Simulation summary

hexagonal Li4BrF3 (P-62c, hexagonal) by r²SCAN -> E_form -2.7 eV per atom